HSE06@PBE predicts that a (001)-cut slab of potassium iodide (t ≈ 11 Å, outermost K atoms replaced with Na) has a computed direct band gap of 4.249 eV. HSE06@PBE predicts that the (0001) face of hexagonal diamond (carbon) (d_slab = 6.2 Å, hydrogen termination) has an IP of 4.12 eV. PBE+D3(BJ) gives Liᵢ× in trigonal ordered GaSe₀.₅S₀.₅ (P-3m1) (supercell size: 48 atoms) a largest host-atom relaxation distance of 0.090 Å. SevenNet-l3i5 (machine-learned potential) gives orthorhombic ordered Hf₀.₅Ti₀.₅Si₂ (F222) a lowest q = 0 optical phonon frequency ν_opt (minus sign if imaginary) of 129.2 1/cm. r²SCAN predicts that monoclinic Si₂CSn (Cm) has a crystal density of 4.484 g/cc, an avg. NN distance rNN of 2.078 Å, an a of 15.04 Å, a lattice parameter b of 3.211 Å, a unit-cell edge length c of 9.192 Å and a β (conventional cell) of 110.7 deg. r²SCAN gives Nᵢ× in monoclinic ordered Sc₀.₅In₀.₅N (Pm) (24-atom supercell, elemental reference states) a ΔEf of 3.48 eV. HSE03 gives elpasolite Cs2NaLaCl6 (Fm-3m) a computed largest gap near EF of 6.363 eV and a computed HOMO-LUMO energy gap ΔEHL of 6.363 eV. PBEsol gives the (010) surface of Ga3As2Sb (Imm2) (18.5 Å film) a computed direct band gap of 0.486 eV.